TiN(100) (clean surface), surface Ti atom (bonded to 5 N, and to Zn of the adsorbate; level with the adsorbate-free surface's top heavy atom; one of 2 alike) beside the adsorbed product of the step ZnEt2 → ZnEt* + Et*, adsorbed at an areal density of 0.86/nm²
functional: RPBE ΔSCF on r2SCAN+rVV10 geometries
remark: its lab check passed, but had no case like this; its calibration, in a metal, may not carry over; the product may have lower forms
Ti 2p3/2 BE (vs. EF, one-point calibration to experiment): 454.70 eV

monoclinic HfO2(010) between TiN(001) electrodes with 3.7 more O per nm², Ti atom (bonded to 6 N at 1.84 to 2.40 Å; bonded to the added N; 0.3 Å outside the electrode's outer plane) at N on O's site (2.1 Å into the monoclinic HfO2(010) from the electrode's outer plane) in a stack
functional: PBEsol ΔSCF on r2SCAN geometries
remark: atoms' shifts narrowly missed their lab check; one small model of the interface
Fermi-level-referenced Ti 2p3/2 binding energy (calibrated with one measured line): 456.10 eV
Ti 2p XPS chemical shift from the mean line of the electrode interior in the defect-free stack: 0.67 eV
initial-state contribution to the Ti 2p core-level shift relative to the mean line position inside the electrode without the defect: 0.28 eV
ΔEB(Ti 2p), final-state component, with zero at the mean line inside the electrode of the defect-free stack: 0.39 eV